Calculated properties

Crystal, Symmetry, Case, Functional, Constant-relaxation-time thermoelectric power for 10²⁰ electrons/cm³ at room temperature [μV/K], Seebeck coefficient at room temperature and a hole concentration of 10²⁰ cm⁻³ in the constant relaxation time approximation [μV/K]
Li4CeSi2, "R-3m, rhombohedral", "temperature: 300, doping: 20", a constant relaxation time in r²SCAN with spin-orbit coupling, -395, 245
NaLiZn2Bi2, P-3m1, "temperature: 300, doping: 20", a constant relaxation time in r²SCAN with spin-orbit coupling, -102, 149